Ta5Co intermetallic [C2/m], (1 0 0) facet, 4.8 Å film
functional: HSE06
magnetization M: 0.46 Bohr magnetons per atom

ScErP2O8 [I-4m2]
functional: r2SCAN+rVV10
magnetization M: 0.25 Bohr magnetons per atom

magnesium chromium oxide Mg2Cr2O7 [C2/m], (1 1 0) facet, 4.9 Å film
functional: PBEsol
magnetization M: 0.18 Bohr magnetons per atom

vanadium tin platinum selenide VSnPtSe6 [Cm], 2D sheet, 2 layers
functional: HSEsol
remark: doubtful: the run may have ended in a false, metastable or unconverged electronic or spin state
magnetization M: 0.11 Bohr magnetons per atom